Computed values

Cu(100) (clean surface), ordered monolayer of the carboxylic acid C13H26O2 (R-COOH → RCOO* + ½ H2, R = dodecyl), packing density 5.26 molecules/nm², 2 per supercell / BEEF-vdW on rev-vdW-DF2 geometries (remark: this kind of calculation missed its lab check; such changes were mostly too negative) / change in work function on coating: -0.63 eV
reaction Rh(Me-amd)(CO)2(g) → Rh(s) + 1/2 CH3NC(CH3)NCH2(g) + HCN(g) + 2 CO(g) + CH4(g), Me-amd: N,N'-dimethylacetamidinate / optB88-vdW//rev-vdW-DF2 (remark: this method missed its lab check, putting depositions too far uphill) / electronic reaction energy: 2.52 eV / reaction free energy with each gas at 1 bar (200 °C): -0.14 eV / reaction free energy with each gas at 1 bar (300 °C): -0.63 eV / reaction free energy with each gas at 1 bar (400 °C): -1.12 eV
gaseous TiF3⁺, singlet, cation of: titanium trifluoride / ωB97X-D3(BJ) / zero-point energy: 0.201 eV
Mo<sub>3</sub>Al [Pm-3n, no. 223], interstitial F (F<sub>i</sub>), F at its preferred site, with 1 Al and 3 Mo in its coordination shell / DFT (r2SCAN) / Bader charge of F: -0.92 e / Bader volume of F: 7.8 Å³
amorphous multicomponent oxide with In, Ga and Zn cations in a mole ratio of 4:1:1, O atom (bonded to 3 In and 1 Zn at 1.93 to 2.49 Å), sample 4, generated by quenching, no defect introduced / DFT (r2SCAN) (remark: such values missed their lab check; a learned potential made the glass) / quadrupole coupling C_Q of ¹⁷O: 1.50 MHz / field-gradient asymmetry η: 0.51
Ta(NMe2)5 adsorbed on Si(111), with one H on each top Si atom, adsorbed as the whole molecule, 0.87 per square nanometre / rev-vdW-DF2//r²SCAN+rVV10 (remark: not checked against measurements) / adsorption energy (negative if bound): -0.60 eV
aqueous-phase conversion of [In(H<sub>2</sub>O)<sub>6</sub>]³⁺ to [In(C<sub>4</sub>H<sub>3</sub>O<sub>4</sub>)(OH)(H<sub>2</sub>O)<sub>4</sub>]⁺ by uptake of C<sub>4</sub>H<sub>2</sub>O<sub>4</sub>²⁻ and loss of H<sub>2</sub>O, ligand, in any protonation state: maleate / PBE0-D3(BJ)/SMD//B3LYP-D4 with no outer waters (remark: the same calculation in ωB97M-V/SMD missed its lab check; the method's mean absolute error on like measurements is 8.8 log units) / log10 of the binding constant at 25 °C: 17.4
monoclinic HfO<sub>2</sub>, In–vacancy defect pair (InHf–VO), net charge -1, at the O lattice position having 3 Hf atoms 2.04 to 2.14 Å away / DFT (r2SCAN) (remark: such values missed their lab check, which had only other elements; the frozen core may make Hf's shifts 10 to 20% too large) / initial-state Hf 4f binding-energy shift from the perfect crystal (one atom 2.5 Å from the defect's centre): -0.24 eV / initial-state Hf 4f binding-energy shift from the perfect crystal (one atom 2.6 Å from the defect's centre): 0.10 eV / initial-state Hf 4f binding-energy shift from the perfect crystal (one atom 4.0 Å from the defect's centre, the lower in value of 2 sorts there): -0.38 eV / initial-state Hf 4f binding-energy shift from the perfect crystal (one atom 4.0 Å from the defect's centre, the higher in value of 2 sorts there): -0.04 eV / initial-state Hf 4f binding-energy shift from the perfect crystal (one atom 4.1 Å from the defect's centre): -0.38 eV / initial-state Hf 4f binding-energy shift from the perfect crystal (one atom 4.7 Å from the defect's centre): -0.36 eV